## Be₂Zn₃S₂Te₃ [R3m]
PET-OMat-S (machine-learned potential) results
mean atomic volume: 23.2 A^3/atom

## Ni₃CuAl₄ [P4/mmm]
HSE06 results
remark: without LO-TO splitting
top zone-centre optical mode: 361 cm-1

## TiV₂ [Cmmm]
PET-OMat-S (machine-learned potential) results
wavenumber of the lowest-lying optical phonon at the Brillouin zone centre (negative if imaginary): 98.94 cm-1

## InGaSb₂ [Cm]
HSE06 results
calculated electronic band gap: 0.32 eV
measured: Ga0.5In0.5Sb (alloy, F-43m): band gap = 0.43 eV

## SnHg₄Se₂Te₃ [R3m]
LDA results
remark: doubtful: it includes the strain energy of another functional's geometry
enthalpy of formation: -0.19 eV atom⁻¹

## SiGeO₄ [P2/c]
PET-OMat-S (machine-learned potential) results
mean atomic volume: 8.7 A^3/atom

## chalcopyrite MgSiAs₂, under +3.6% shear between [001] and [100]
SCAN results
elastic strain energy: 4.502 meV per atom
shear stress: 1.724 GPa

## Cs3Rb2AuSb2 [R-3m]
HISS results
calculated Eg (direct): 2.096 eV

## RbAgSnCl₆ [P312]
DSH results
calculated Eg (direct): 5.926 eV

## Ta₂Se [P4/nmm], +2.4% strain along [100], no Poisson relaxation
r2SCAN+D3(BJ) results
wavenumber of the lowest-lying optical phonon at the Brillouin zone centre (negative if imaginary): 42.73 cm-1

## Ga₃AlN₂P₂ [R3m]
PET-OMat-S (machine-learned potential) results
enthalpy of formation: -0.31 eV atom⁻¹

## Cs2Na2HgSb2 [R-3m]
r2SCAN results
wavenumber of the lowest-lying optical phonon at the Brillouin zone centre (negative if imaginary): 19.97 cm-1

## Cd2Zn3Te5 [I-4m2]
PET-OMat-S (machine-learned potential) results
elastic stiffness c44: 24.88 GPa
ν (Hill average): 0.300
longitudinal acoustic velocity (polycrystalline average): 3.403 km/s
transverse sound velocity vt of the polycrystalline aggregate: 1.820 km/s
Debye temperature from elastic wave velocities: 190.3 K

## Hf₂Sn₂Se₅S₃ [Cm]
rev-vdW-DF2 results
mixing enthalpy with respect to P3m1 HfSnS₄ and P3m1 HfSnSe₄: -6.022 meV per atom

## Sr₂N₂Cl [C2/c]
MACE-MPA-0 (machine-learned potential) results
VRH shear modulus G: 21.87 GPa
isotropic Young's modulus in the Voigt–Reuss–Hill (VRH) scheme: 56.21 GPa
ν (Hill average): 0.285
longitudinal acoustic velocity (polycrystalline average): 4.363 km/s
transverse sound velocity vt of the polycrystalline aggregate: 2.393 km/s
Debye temperature from elastic wave velocities: 289.0 K

## SrNiZn2 [R3m]
HSE06 results
mean atomic volume: 21.5 A^3/atom